DFT results

At the r2SCAN+rVV10 level, the Pt(111) surface carrying 7.5 adsorbed hydrogen atoms per nm², with no termination before adsorption (0.80 nm² supercell) (remark: r2SCAN+rVV10's magnetism here may be an artefact; this method missed its lab check on level shifts) shows a work function of 5.54 eV and a change in work function from the unmodified surface of -0.26 eV.

At the rev-vdW-DF2 level, an adlayer of CH3 on Si-terminated tetragonal WSi2(112) (1.24 nm² cell) (remark: the surface itself rearranges; at best metastable in rev-vdW-DF2; a forced packing, past saturation) shows a work function (12.9 per nm²) of 3.57 eV, a mean Bader charge per adsorbate (12.9 per nm²) of -0.65 e, a work function (13.7 per nm²) of 3.37 eV and a mean Bader charge per adsorbate (13.7 per nm²) of -0.66 e.

According to r2SCAN+rVV10, pseudomorphic Nb on W(100) (1 monolayer) (remark: the slab's magnetism may be an artefact) has a work function of 3.86 eV, a shortest distance from the first layer to substrate W of 2.73 Å, a Bader charge per atom of the first layer of 0.35 e, a magnitude of the top layer's Hirshfeld spin moment per atom of 0.80 μB and a top layer's d-band centre relative to the Fermi level of 0.62 eV.

At the r2SCAN level, a self-supporting film (orientation (111), thickness 1.81 nm) of tantalum (Ta) (Im3̄m) (thickness of 19 atomic planes) (remark: this method missed its lab check on elements' work functions; magnetic here, unlike the bulk, perhaps spuriously) shows a work function of 3.88 eV.

At the rev-vdW-DF2 level, N(CH₃)₂* on Al/Co-terminated CoAl(110) (supercell area of 0.91 nm²) (remark: a forced packing, past saturation) shows a work function (6.6 per nm²) of 3.48 eV and a mean Bader charge per adsorbate (6.6 per nm²) of -0.69 e.

At the rev-vdW-DF2//r2SCAN+rVV10 level, the Ir(111) surface carrying 1.3 adsorbed hydrogen atoms per nm², with no termination before adsorption (0.76 nm² supercell) (remark: r2SCAN+rVV10 missed its lab check on level shifts) shows a work function of 5.73 eV and a change in work function from the unmodified surface of -0.03 eV.

At the rev-vdW-DF2//r2SCAN+rVV10 level, initially bare NiAl(110), after adsorbing 8.7 S per nm² (0.92 nm² cell) (remark: a rebuilt layer, which a real surface needn't reach; r2SCAN+rVV10 missed its lab check on level shifts) shows a work function of 5.57 eV and a change in work function from the unmodified surface of 0.69 eV.

At the rev-vdW-DF2 level, NH₃ adlayer on Si-terminated C54-TiSi₂(111) (supercell area of 1.36 nm²) (remark: the surface itself rearranges; a forced packing, past saturation) shows a work function (5.9 per nm²) of 2.48 eV and a mean Bader charge per adsorbate (5.9 per nm²) of -0.07 e.